DFT results

1. NbP in P-6m2: PBEsol lowest optical phonon at the zone centre (negative if imaginary) 344.9 cm⁻¹
2. orthorhombic PdSr₂O₃ in Immm: r²SCAN lowest optical phonon at the zone centre (negative if imaginary) -89.49 cm⁻¹
3. cubic calcium zirconate: r²SCAN lowest optical phonon at the zone centre (negative if imaginary) -175.8 cm⁻¹
4. trigonal GaIn₃Se₃S in P3m1, (0001)-plane biaxial strain: -3%: PBE+D3(BJ) lowest optical phonon at the zone centre (negative if imaginary) 18.01 cm⁻¹